Simulation summary

Measurements on Cd4GeSe6 (Cc) find a band gap of 1.77 eV (single crystal, direct, photocurrent quantum yield spectra). HSEsol predicts that Cd₄GeSe₆ (Cc) has a calculated energy gap of 1.6 eV.